r²SCAN predicts that InRuSbO$_{6}$ [P4$_{2}$nm] has an effective mass of electrons of 4.10 m₀. r²SCAN predicts that Ag2GeSbS4 [Pmn21] has a computed E$_{g}$ (with SOC) of 0.00 eV.